Simulation summary

- P-3m1 SiTe2(0001) on I-42d CdSnP2(101): r2SCAN+rVV10 with HSE06 band edges (remark: this method failed a lab check: a barrier's change between two metals on one substrate) Schottky barrier height for electrons 0.894 eV, Schottky barrier height for holes 0.305 eV